Formula & Symmetry & System & Theory & Result \\
\hline
CsLaTe2 & R-3m, no. 166 & S_Te center, 1/14 substitution & r²SCAN & substitution energy -0.66 eV \\
ordered Mg0.5Cd0.5S0.5Te0.5 & P4/mmm, no. 123 & - & GGA-PBEsol & volume 22.9 Å³ per atom \\
ordered ZrW0.5Mo0.5C2 & P2/m, no. 10 & - & r²SCAN & lattice constant a 5.521 Å; lattice constant b 3.187 Å; lattice constant c 5.541 Å \\
ordered CaPd2Ge1.5Si0.5 & C222, no. 21 & La_Ca center, 1/6 substitution & r²SCAN & density of states within about 0.4 eV of the Fermi level 0.432 states/eV per atom \\
LaAuAl6 & P4/mmm, no. 123 & - & PET-OMAD-S (machine-learned potential) & elastic constant C44 31.35 GPa; highest zone-centre vibration of the computed cell 405.8 cm⁻¹; Poisson's ratio (Hill average) 0.335; longitudinal speed of sound in a polycrystal 4.690 km/s; transverse speed of sound in a polycrystal 2.339 km/s; elastic Debye temperature 289.4 K \\
Ni7Al & I4/mmm, no. 139 & - & HSE & calculated band gap 0.00 eV \\
LaRu2NiGa4 & R-3m, no. 166 & (10-10) slab, 6.0 Å slab & HSE12s & calculated band gap 0.00 eV \\
Hf2TaS3Se3 & - & 2D sheet & v2-sregTM & density of states within about 0.4 eV of the Fermi level 0.371 states/eV per atom \\